Computed values

| crystal | symmetry | functional | result |
|---|---|---|---|
| ordered TiGe0.5Si1.5 | #20 | r2SCAN meta-GGA | compression modulus 141 GPa |
| ZrTi6Sn4 | #166 | r2SCAN+rVV10 | D_calc 6.67 g cm⁻³; E_compound − E_competing phases -8 meV per atom; cohesive energy 4.96 eV per atom; density of states at the Fermi level 0.58 per eV per atom |